Sr2MgZn in R3m was studied in GAM (remark: doubtful: it relaxed to a cell whose proportions differ from the given one's by over 8%), where its DOS within ~0.4 eV of E_F equals 0.966 states/eV per atom.

Ni substituting for Al in TaIr3Al2 in P4/mmm (1 in 8) was studied in PBEsol, where its DOS within ~0.4 eV of E_F equals 0.457 states/eV per atom, its degree of spin polarisation around E_F equals -5.99 % and its highest spin magnetic moment among all atomic sites equals 0.552 μB.

Within r²SCAN+SOC, Au_{Mg} (next to 4 Ag and 4 Mg) in cubic AgLaMg₂ in F4̄3m (1 in 16) is found to have a DOS within ~0.4 eV of E_F of 0.568 states/eV per atom.

Within r²SCAN, neutral V_{W} (site 3 of 4) in monoclinic Mo₇W₅ in P2/m (24-atom cell) is found to have a DOS within ~0.4 eV of E_F of 0.531 states/eV per atom.